DFT results

Formula; Symmetry; System; Theory; Remark; Result
Ba₃Ge₅ (barium germanide); Cmcm; r2SCAN-relaxed structure, b < a < c; PBEsol; -; "Sharvin conductance per unit area through the (001) plane 0.213 ×10¹⁵ S/m²; Sharvin conductance per unit area through the (100) plane 0.183 ×10¹⁵ S/m²; Sharvin conductance per unit area through the (010) plane 0.186 ×10¹⁵ S/m²; Sharvin conductance per unit area through the (110) plane 0.199 ×10¹⁵ S/m²; Sharvin conductance per unit area through the (101) plane 0.209 ×10¹⁵ S/m²; Sharvin conductance per unit area through the (011) plane 0.213 ×10¹⁵ S/m²"
lacunar spinel GaTa₄Se₈; -; at the r2SCAN equilibrium geometry; r²SCAN; -; "Sharvin conductance per unit area through the (001) plane 0.163 ×10¹⁵ S/m²; Sharvin conductance per unit area through the (110) plane 0.154 ×10¹⁵ S/m²; Sharvin conductance per unit area through the (111) plane 0.149 ×10¹⁵ S/m²"
Li2IrIn; F-43m; -; HSE06; not checked against measurements; "Sharvin conductance per unit area through the (001) plane 0.679 ×10¹⁵ S/m²; Sharvin conductance per unit area through the (110) plane 0.649 ×10¹⁵ S/m²; Sharvin conductance per unit area through the (111) plane 0.648 ×10¹⁵ S/m²; average Sharvin conductance per unit area over all plane orientations 0.662 ×10¹⁵ S/m²"
Sr-Ni-In compound SrNiIn₄; Cmcm; structure optimized with r2SCAN, axes chosen so that b > c > a; r²SCAN; -; Sharvin conductance per unit area through the (111) plane 0.521 ×10¹⁵ S/m²
hexagonal close-packed Re; -; -; r²SCAN; "not checked against measurements; the lattice has imaginary phonons at 295 K in one or more functionals"; "Sharvin conductance per unit area through the (0001) plane 1.51 ×10¹⁵ S/m²; Sharvin conductance per unit area through the (101̄0) plane 1.11 ×10¹⁵ S/m²; Sharvin conductance per unit area through the (112̄0) plane 1.11 ×10¹⁵ S/m²; Sharvin conductance per unit area through the (101̄1) plane 1.21 ×10¹⁵ S/m²; average Sharvin conductance per unit area over all plane orientations 1.24 ×10¹⁵ S/m²"
HfPtSi (hafnium platinum silicide); Pnma; r2SCAN-relaxed structure, b < a < c; PBEsol; -; "Sharvin conductance per unit area through the (001) plane 0.0469 ×10¹⁵ S/m²; Sharvin conductance per unit area through the (100) plane 0.0455 ×10¹⁵ S/m²; Sharvin conductance per unit area through the (010) plane 0.0624 ×10¹⁵ S/m²; Sharvin conductance per unit area through the (110) plane 0.0601 ×10¹⁵ S/m²; Sharvin conductance per unit area through the (101) plane 0.0467 ×10¹⁵ S/m²; Sharvin conductance per unit area through the (011) plane 0.0603 ×10¹⁵ S/m²"
MoCo₂B₄ (molybdenum cobalt boride); Immm; structure optimized with r2SCAN, axes chosen so that c > b > a; r2SCAN with spin–orbit coupling; -; "Sharvin conductance per unit area through the (001) plane 0.390 ×10¹⁵ S/m²; Sharvin conductance per unit area through the (100) plane 0.512 ×10¹⁵ S/m²; Sharvin conductance per unit area through the (010) plane 0.597 ×10¹⁵ S/m²; Sharvin conductance per unit area through the (110) plane 0.575 ×10¹⁵ S/m²; Sharvin conductance per unit area through the (101) plane 0.508 ×10¹⁵ S/m²; Sharvin conductance per unit area through the (011) plane 0.586 ×10¹⁵ S/m²"
La-Ni-In compound LaNi₂In; Pmma; r2SCAN-relaxed structure, b < a < c; HSE06; -; Sharvin conductance per unit area through the (111) plane 0.437 ×10¹⁵ S/m²
A15 Mo3Os; Pm-3n; r2SCAN structure; r²SCAN; -; "Sharvin conductance per unit area through the (001) plane 0.879 ×10¹⁵ S/m²; Sharvin conductance per unit area through the (110) plane 0.923 ×10¹⁵ S/m²; Sharvin conductance per unit area through the (111) plane 0.944 ×10¹⁵ S/m²"
Zr₄NiP (zirconium nickel phosphide); P4/mcc; at the r2SCAN equilibrium geometry; LAK; -; "Sharvin conductance per unit area through the (001) plane 0.427 ×10¹⁵ S/m²; Sharvin conductance per unit area through the (100) plane 0.359 ×10¹⁵ S/m²; Sharvin conductance per unit area through the (110) plane 0.367 ×10¹⁵ S/m²; Sharvin conductance per unit area through the (101) plane 0.418 ×10¹⁵ S/m²; Sharvin conductance per unit area through the (111) plane 0.409 ×10¹⁵ S/m²"
cubic SrSi₂; -; at the r2SCAN equilibrium geometry; PBEsol; it has a gap, or nearly one, in some functional, so may be no metal; "Sharvin conductance per unit area through the (001) plane 0.0861 ×10¹⁵ S/m²; Sharvin conductance per unit area through the (110) plane 0.0885 ×10¹⁵ S/m²; Sharvin conductance per unit area through the (111) plane 0.0917 ×10¹⁵ S/m²"
β-brass (CuZn); -; -; RPBE; not checked against measurements; "Sharvin conductance per unit area through the (001) plane 1.01 ×10¹⁵ S/m²; Sharvin conductance per unit area through the (110) plane 0.989 ×10¹⁵ S/m²; Sharvin conductance per unit area through the (111) plane 1.05 ×10¹⁵ S/m²; average Sharvin conductance per unit area over all plane orientations 1.01 ×10¹⁵ S/m²"
Nb-Ga compound Nb₅Ga₁₃; Cmmm; r2SCAN-optimized geometry with lattice parameters c < a < b; PBEsol; -; "Sharvin conductance per unit area through the (001) plane 0.327 ×10¹⁵ S/m²; Sharvin conductance per unit area through the (100) plane 0.267 ×10¹⁵ S/m²; Sharvin conductance per unit area through the (010) plane 0.185 ×10¹⁵ S/m²; Sharvin conductance per unit area through the (110) plane 0.267 ×10¹⁵ S/m²; Sharvin conductance per unit area through the (101) plane 0.286 ×10¹⁵ S/m²; Sharvin conductance per unit area through the (011) plane 0.327 ×10¹⁵ S/m²"
cubic CsHgCl₃; Pm3̄m; at the r2SCAN equilibrium geometry; PBEsol; "without dispersion, so weakly bound layers or chains may lie too far apart; its Fermi surface is small, so slight doping could change this greatly; it has a gap, or nearly one, in some functional, so may be no metal"; "Sharvin conductance per unit area through the (001) plane 0.0450 ×10¹⁵ S/m²; Sharvin conductance per unit area through the (110) plane 0.0507 ×10¹⁵ S/m²; Sharvin conductance per unit area through the (111) plane 0.0513 ×10¹⁵ S/m²"
TiIrSi (titanium iridium silicide); Pnma; r2SCAN-relaxed structure, b < a < c; HSE06; -; Sharvin conductance per unit area through the (111) plane 0.412 ×10¹⁵ S/m²
La2Al3Ge4; Cmce; r2SCAN structure, axes a < c < b; HSE06; -; "Sharvin conductance per unit area through the (001) plane 0.225 ×10¹⁵ S/m²; Sharvin conductance per unit area through the (100) plane 0.330 ×10¹⁵ S/m²; Sharvin conductance per unit area through the (010) plane 0.162 ×10¹⁵ S/m²; Sharvin conductance per unit area through the (110) plane 0.319 ×10¹⁵ S/m²; Sharvin conductance per unit area through the (101) plane 0.318 ×10¹⁵ S/m²; Sharvin conductance per unit area through the (011) plane 0.208 ×10¹⁵ S/m²"
Y-Co-Ga compound Y₄Co₃Ga₁₆; P4/mmm; at the r2SCAN equilibrium geometry; PBEsol; -; "Sharvin conductance per unit area through the (001) plane 0.107 ×10¹⁵ S/m²; Sharvin conductance per unit area through the (100) plane 0.232 ×10¹⁵ S/m²; Sharvin conductance per unit area through the (110) plane 0.224 ×10¹⁵ S/m²; Sharvin conductance per unit area through the (101) plane 0.214 ×10¹⁵ S/m²; Sharvin conductance per unit area through the (111) plane 0.213 ×10¹⁵ S/m²"
beta-MgAgSb; -; at the r2SCAN equilibrium geometry; LAK; -; "Sharvin conductance per unit area through the (001) plane 0.112 ×10¹⁵ S/m²; Sharvin conductance per unit area through the (100) plane 0.120 ×10¹⁵ S/m²; Sharvin conductance per unit area through the (110) plane 0.132 ×10¹⁵ S/m²; Sharvin conductance per unit area through the (101) plane 0.128 ×10¹⁵ S/m²; Sharvin conductance per unit area through the (111) plane 0.133 ×10¹⁵ S/m²"
Hf-Zn compound Hf₂Zn; I4/mmm; at the r2SCAN equilibrium geometry; PBEsol; -; "Sharvin conductance per unit area through the (001) plane 0.422 ×10¹⁵ S/m²; Sharvin conductance per unit area through the (100) plane 0.673 ×10¹⁵ S/m²; Sharvin conductance per unit area through the (110) plane 0.657 ×10¹⁵ S/m²; Sharvin conductance per unit area through the (101) plane 0.660 ×10¹⁵ S/m²; Sharvin conductance per unit area through the (111) plane 0.651 ×10¹⁵ S/m²"
ZrCuGe (zirconium copper germanide); Pnma; r2SCAN-relaxed structure, b < a < c; r²SCAN; -; "Sharvin conductance per unit area through the (001) plane 0.313 ×10¹⁵ S/m²; Sharvin conductance per unit area through the (100) plane 0.456 ×10¹⁵ S/m²; Sharvin conductance per unit area through the (010) plane 0.336 ×10¹⁵ S/m²; Sharvin conductance per unit area through the (110) plane 0.361 ×10¹⁵ S/m²; Sharvin conductance per unit area through the (101) plane 0.422 ×10¹⁵ S/m²; Sharvin conductance per unit area through the (011) plane 0.334 ×10¹⁵ S/m²"
Y-Mg-Cu compound YMg₄Cu; Cmmm; r2SCAN-optimized geometry with lattice parameters c < a < b; LAK; -; Sharvin conductance per unit area through the (111) plane 0.468 ×10¹⁵ S/m²
Cs2In3; I4/mmm; r2SCAN structure; r²SCAN; "its Fermi surface is small, so slight doping could change this greatly; it has a gap, or nearly one, in some functional, so may be no metal"; "Sharvin conductance per unit area through the (001) plane 0.00290 ×10¹⁵ S/m²; Sharvin conductance per unit area through the (100) plane 0.0113 ×10¹⁵ S/m²; Sharvin conductance per unit area through the (110) plane 0.0107 ×10¹⁵ S/m²; Sharvin conductance per unit area through the (101) plane 0.0105 ×10¹⁵ S/m²; Sharvin conductance per unit area through the (111) plane 0.0103 ×10¹⁵ S/m²"
LuCoGe₂ (lutetium cobalt germanide); Cmcm; structure optimized with r2SCAN, axes chosen so that b > c > a; HSE06; -; Sharvin conductance per unit area through the (111) plane 0.662 ×10¹⁵ S/m²
LaOs₂B₂ (lanthanum osmium boride); Fddd; structure optimized with r2SCAN, axes chosen so that c > b > a; LAK; -; Sharvin conductance per unit area through the (111) plane 0.278 ×10¹⁵ S/m²